Computed values

Compound; Symmetry; Case; Method; Formation energy [eV]
Ge3Si2C3; No. 156; neutral O in an interstitial position (O_i), 32-atom cell, from the pure elements; MACE-MPA-0 (machine-learned potential); -2.30